Calculated properties

Compound; Symmetry; Theory; m_e* [m0]
CrSb(PO4)2; P21/m; r2SCAN+U; 7.30
francium copper hafnium selenide Fr2Cu2HfSe4; C222; r2SCAN+rVV10; 0.56
barium praseodymium iron sulfide BaPr2FeS5; I4/mcm; DFT-r2SCAN; 4.80
Ag2Br2HgSe; Cmc2_1; r2SCAN+rVV10; 0.29
Cs2RbAs; P63/mmc; r2SCAN+rVV10; 0.21
Ag2HO14P4Rb3; P-1; DFT-r2SCAN; 3.10
CsBa2Cr2F11; I4/mmm; r2SCAN+U; 5.40
C4H8ErNO8; P2_1; r2SCAN+rVV10; 5.70
cesium nickel bromide Cs2NiBr5; I4mm; r2SCAN+U+rVV10; 2.50
rubidium tin chloride Rb6SnCl8; R-3; r2SCAN+rVV10; 2.70
C8H15N5O8; P-1; r2SCAN+rVV10; 6.60
AgAuC4N4; P2/c; DFT-r2SCAN; 1.60